DFT results

PET-OMat-S (machine-learned potential) predicts that the neutral point defect V_{Ge} (next to 6 Fe and 3 Sc) in ScFeGe (No. 157) (vs. pure elements, 27 atoms/cell) has an energy of formation of 2.64 eV. PBEsol gives the neutral point defect V_{Ru} in RuRhGa₂ (No. 225) (vs. pure elements, 32 atoms/cell) (remark: doubtful) an energy of formation of 0.64 eV. LDA predicts that the neutral point defect V_{In} in Ba₄In₂S₅Te₂ (No. 127) (vs. pure elements, 26 atoms/cell) (remark: doubtful: it includes the strain energy of another functional's geometry) has an energy of formation of 4.80 eV. PBEsol gives the neutral point defect Se_{S} in ordered CdS₀.₅Se₀.₅ (No. 166) (vs. pure elements, 28 atoms/cell) an energy of formation of 0.18 eV. r2SCAN gives the neutral point defect V_{Ru} in RuNi (No. 166) (supercell size: 32 atoms, chemical potential limit: Ru-rich) an energy of formation of 1.54 eV. SevenNet-0 (machine-learned potential) gives the neutral point defect Hᵢ in Tl₄CdOCl₄ (No. 139) (vs. pure elements, 30 atoms/cell) (remark: doubtful: it includes the strain energy of another functional's geometry) an energy of formation of -0.47 eV. PBEsol predicts that the neutral point defect Ag_{Li} in LiAg₂Ga (No. 225) (vs. pure elements, 32 atoms/cell) has an energy of formation of 0.93 eV. PET-OMat-S (machine-learned potential) gives the neutral point defect V_{Ge} (site 5 of 11) in Ge₁₁Si (No. 156) (supercell size: 48 atoms, chemical potential limit: Si-rich) an energy of formation of 2.44 eV.